compound; space group; theory; result
chalcopyrite ZnGeAs2; I-42d; DFT (PBEsol); "G_VRH 39.95 GPa; Hill Young's modulus EH 100.3 GPa; c11 104.7 GPa; c12 50.21 GPa; c13 50.40 GPa"
NaLiSe2; P63/mmc, no. 194; SevenNet-l3i5 (machine-learned potential); "G_VRH 4.41 GPa; Hill Young's modulus EH 12.39 GPa; c11 29.69 GPa; c12 26.22 GPa; c13 9.72 GPa; c33 47.28 GPa"